First-principles data

Ag3TeI [Pc] / r2SCAN+rVV10 / crystal density: 7.32 g cm⁻³ / formation energy with respect to competing phases: 28 meV atom⁻¹ / atomization energy per atom: 2.82 eV atom⁻¹
lanthanum technetium germanide LaTc4Ge2 [Cmmm] / r2SCAN / crystal density: 8.95 g cm⁻³ / formation energy with respect to competing phases: -56 meV atom⁻¹ / Fermi-level density of states: 0.51 per eV per atom
YAsS [Pnma] / r2SCAN / crystal density: 5.20 g cm⁻³ / formation energy with respect to competing phases: -54 meV atom⁻¹ / atomization energy per atom: 5.11 eV atom⁻¹ / Fermi-level density of states: 0.01 per eV per atom
lithium zinc antimonide Li2ZnSb [Fm-3m] / r2SCAN+rVV10 / crystal density: 4.86 g cm⁻³ / atomization energy per atom: 2.30 eV atom⁻¹ / Fermi-level density of states: 0.218 per eV per atom; vs lab value: Li2ZnSb (CuHg2Ti type, F-43m): density 4.93 g/cm³ (Zn/Li disordered on two sites, X-ray diffraction)
thallium zinc bromide Tl2ZnBr4 [Pnma] / r2SCAN+rVV10 / crystal density: 5.84 g cm⁻³ / formation energy with respect to competing phases: 11 meV atom⁻¹ / atomization energy per atom: 2.73 eV atom⁻¹
ThRhIn5 [P4/mmm] / r2SCAN+rVV10 / crystal density: 9.16 g cm⁻³ / formation energy with respect to competing phases: -20 meV atom⁻¹ / atomization energy per atom: 4.14 eV atom⁻¹ / Fermi-level density of states: 0.54 per eV per atom
neodymium titanium oxide Nd2Ti3O9 [C2/m] / r2SCAN / crystal density: 5.57 g cm⁻³
Sc4Zr4Pt7Cu intermetallic [P-43m] / PBEsol / crystal density: 11.60 g cm⁻³ / Fermi-level density of states: 0.82 per eV per atom
ZnSn4O2(BO3)2 [P-4] / r2SCAN / crystal density: 4.44 g cm⁻³ / formation energy with respect to competing phases: 142 meV atom⁻¹ / atomization energy per atom: 5.01 eV atom⁻¹
Na3SbSeS3 [R3m] / PBEsol / crystal density: 3.26 g cm⁻³
cadmium bismuth iodide Cd2BiI [R-3m] / r2SCAN / crystal density: 6.03 g cm⁻³ / formation energy with respect to competing phases: 134 meV atom⁻¹ / atomization energy per atom: 1.56 eV atom⁻¹ / Fermi-level density of states: 0.18 per eV per atom
Sr(BF4)2 [I4/m] / r2SCAN+rVV10 / crystal density: 2.56 g cm⁻³ / formation energy with respect to competing phases: 22 meV atom⁻¹ / atomization energy per atom: 5.45 eV atom⁻¹